{"formula": "HgZn4S4Se", "sg": "Cm", "case": "neutral S vacancy (site 1 of 4), 30-atom cell", "xc": "r2SCAN meta-GGA", "average outward movement of the atoms coordinating the defect site [Å]": -0.068, "largest displacement of a host atom [Å]": 0.678}
{"formula": "Ir", "case": "(0001) film, about 13 Å thick, with Pt for the outermost Ir", "xc": "HISS+SOC", "calculated band gap [eV]": 0.00}
{"formula": "Cr5 Fe3", "sg": "Cmmm", "case": "(010) surface, 3.9 Å thin film", "xc": "DFT (PBEsol)", "remark": "doubtful: the cells may be in different spin or electronic states, so their differences needn't come from the stated change", "surface energy σ [J/m²]": 3.21}
{"formula": "Fe2 Mo1 Nb1 Ti2", "sg": "C2/m", "xc": "r2SCAN meta-GGA", "calculated density [g/cm^3]": 7.408, "average nearest-neighbor distance [Å]": 2.543, "mean interatomic distance between molybdenum and its 6 nearest neighbouring atoms [Å]": 2.518, "mean interatomic distance between niobium and its 6 nearest neighbouring atoms [Å]": 2.517}
{"formula": "La1 Pd5 Pt1 Sc1 Si1", "sg": "Cm", "xc": "SevenNet-l3i5 (machine-learned potential)", "isotropic shear modulus μ (Hill approximation) [GPa]": 26.49, "E_VRH [GPa]": 74.50, "highest Γ-point phonon frequency of the simulation cell [cm^-1]": 396.4, "Hill-averaged Poisson ratio": 0.406, "longitudinal wave speed c_L in a polycrystal [km/s]": 4.162, "v_t (polycrystal) [km/s]": 1.656}
{"formula": "ordered Ga₀.₇₅Al₀.₂₅As", "sg": "P3m1", "case": "(112̄0) surface, 8.0 Å thin film", "xc": "r2SCAN meta-GGA", "E_vac − E_CBM [eV]": 3.77}
{"formula": "Pt14 Rh1 W1", "sg": "P4/mmm", "case": "W_Pt⁰ defect (site 2 of 5), 32-atom host supercell, chemical potentials taken from the elemental phases", "xc": "DFT (PBEsol)", "defect formation enthalpy ΔH_f [eV]": -0.24}
{"formula": "As2 Sr1 Tl2", "sg": "C2/m", "xc": "DFT (PBEsol)", "D(E) averaged from about 0.4 eV below to about 0.4 eV above E_F [states/eV per atom]": 0.128}